Simulation summary

| Crystal | Case | Functional | Remark | Result |
|---|---|---|---|---|
| Ge(110) surface with its remaining dangling bonds terminated by H | reaction Si2Cl6(g) → Si2Cl5* + Cl* (dissociative adsorption) at two bonded surface atoms (bare Ge and bare Ge), periodic surface cell, 1.36 nm² | rev-vdW-DF2//r2SCAN+rVV10 | r2SCAN+rVV10 missed its lab check on barriers | forward reaction barrier from the adsorbed state 0.57 eV; saddle-point energy relative to the separated reactants 0.15 eV; reverse barrier height E_b,rev 1.28 eV; energetic span δE, max(E_j − E_i) with state j after state i 0.57 eV |
| α-quartz SiO2(0001) with 9.7 geminal silanols per nm² | etch step (*O)SiCl3 + HCl(g) → *OH + SiCl4(g) (HCl breaking the last Si-O back bond; once the site has reacted with 1 HCl), 1.44 nm² cell | HSE06-D3(BJ)//r2SCAN+rVV10 with a CCSD(T) cluster correction | r2SCAN+rVV10 missed its lab check on barriers; a higher saddle may lie on the way | ΔE‡ relative to the adsorbed reactants 2.51 eV; relative TS energy (separated reactants = 0) 2.17 eV; backward barrier from the surface-bound products 2.56 eV |